Crystal; Symmetry; System; Method; Remark; Highest-frequency Γ mode without LO–TO splitting [cm-1]
rhombohedral Y₂Se₃; R3̄c, no. 167; constrained to the La₂Se₃ lattice; DFT (PBEsol); without LO-TO splitting; 178
cubic VRhSb; F4̄3m, no. 216; under an applied pressure of 5 GPa; MACE-MPA-0 (machine-learned potential); without LO-TO splitting; 198
tetragonal Ba₂MgAu; P4/mmm, no. 123; -; PET-MAD-S 1.6 (machine-learned potential); without LO-TO splitting; 152
BaAgGa3; I4mm; +1.6% biaxial strain in the (001) plane; DFT (PBEsol); without LO-TO splitting; 168